Calculated properties

formula & symmetry & method & remark & energy of mixing ΔE$_{mix}$ (reference states: Pt$_3$NiSi$_4$ and Pt$_3$PdSi$_4$, both in space group Pm) [meV per atom] \\
\hline
monoclinic NiPdPt$_6$Si$_8$ & Cm & revPBE & doubtful: it includes the strain energy of another functional's geometry & 2.620 \\